Calculated properties

Crystal, Space group, System, Method, Remark, γ_surf [J/m²]
trigonal NiCoFe (11-20) surface, "P3m1, No. 156", film thickness 4.9 Å, SevenNet-0 (machine-learned potential), -, 2.08
NaCl-type GdSb (001) surface, -, film thickness 9.2 Å, MACE-MPA-0 (machine-learned potential), -, 0.60
orthorhombic NbTiO4 (100) surface, "Cmmm, No. 65", film thickness 6.6 Å, PBE, doubtful: it includes the strain energy of another functional's geometry, 0.41
InGaSbBi, R3m, "(11-20) surface, 9.1 Å film", PBE+D3(BJ), doubtful: it includes the strain energy of another functional's geometry, 0.46
orthorhombic Cu3Ni (110) surface, "Pmmm, No. 47", film thickness 4.2 Å, PET-MAD-S 1.6 (machine-learned potential), -, 1.79
AlB2-type YB2 (11-20) surface, -, film thickness 9.8 Å, PET-MAD-S 1.6 (machine-learned potential), -, 2.18
rhombohedral AlInCTe (11-20) surface, "R3m, No. 160", film thickness 7.2 Å, SevenNet-l3i5 (machine-learned potential), -, 0.51
cubic BAs (110) surface, "F-43m, No. 216", film thickness 16.9 Å, PET-MAD-S 1.6 (machine-learned potential), -, 1.60
TaW6, C2/m, "(001) surface, 21.1 Å film", PBE, doubtful: it includes the strain energy of another functional's geometry, 3.98
tetragonal ordered Mg0.5Cd0.5O (110) surface, "P4/mmm, No. 123", film thickness 11.5 Å, PBE, -, 0.46
orthorhombic TiGeO4 (010) surface, "Cmmm, No. 65", film thickness 16.3 Å, revPBE, doubtful: it includes the strain energy of another functional's geometry, 0.68
hexagonal SnCu3 (0001) surface, "P63/mmc, No. 194", film thickness 4.3 Å, MACE-MPA-0 (machine-learned potential), -, 0.78